HfTi2Nb (P4/mmm, #123) / r²SCAN / ε2^inter(0.5 eV) 59 / ε2^inter(0.75 eV) 56 / ε2^inter(1 eV) 51 / ε2^inter(1.25 eV) 40 / ε2^inter(1.5 eV) 25 / ε2^inter(2 eV) 15
CaCu5-type LaCu5 / r²SCAN / ε2^inter(3 eV) 11 / ε2^inter(5 eV) 7.6
Ca3Ag8 (C2/m, #12) / r²SCAN / ε2^inter(3 eV) 2.6 / ε2^inter(5 eV) 4.4
MgZr3Al (Cmcm) / r²SCAN / ε2^inter(3 eV) 15 / ε2^inter(5 eV) 6.9
MoAgZn2 (P4/mmm, #123) / r²SCAN / ε2^inter(3 eV) 18 / ε2^inter(5 eV) 8.7
SrPd2Au (R-3m, #166) / r²SCAN / ε2^inter(3 eV) 9.5 / ε2^inter(5 eV) 4.7
Rh3Zn3Ga (Cmmm, #65) / r²SCAN / ε2^inter(0.5 eV) 22 / ε2^inter(0.75 eV) 16 / ε2^inter(1 eV) 17 / ε2^inter(1.25 eV) 18 / ε2^inter(1.5 eV) 19 / ε2^inter(2 eV) 18
Y2Ni3RuGe4 (P-4m2, #115) / r²SCAN / ε2^inter(0.5 eV) 52 / ε2^inter(0.75 eV) 51 / ε2^inter(1 eV) 34 / ε2^inter(1.25 eV) 28 / ε2^inter(1.5 eV) 24 / ε2^inter(2 eV) 14